Calculated properties

DFT (r2SCAN) predicts that the ordered CuInSe1.5S0.5(110) surface (C2) (Cu-terminated, with Se beneath and, on the other side, Se-terminated, with In beneath) has a γ_avg of 0.43 J/m2 and an average of the principal surface stresses (mean of both faces, tension positive) of 0.2 N/m.
DFT (r2SCAN) gives the NiPdP(0001) surface (P-62m) (Ni3P2-terminated, with Pd3P beneath and, on the other side, Pd3P-terminated, with Ni3P2 beneath) a γ_avg of 1.17 J/m2 and an average of the principal surface stresses (mean of both faces, tension positive) of 1.9 N/m.
r²SCAN+rVV10 predicts that the ordered CdSnSb0.5As1.5(111) surface (C2) (SbAs3-terminated, with Sn beneath and, on the other side, Cd2Sn-terminated, with Sn beneath) has a γ_avg of 0.61 J/m2 and an average of the principal surface stresses (mean of both faces, tension positive) of 0.2 N/m.
DFT (r2SCAN) gives the Cu6GaO8(111) surface (Fm-3m) (O-terminated, with 3 Cu beneath and, on the other side, terminated by 3 O, with Cu3Ga beneath) a γ_avg of 0.89 J/m2 and an average of the principal surface stresses (mean of both faces, tension positive) of 3.3 N/m.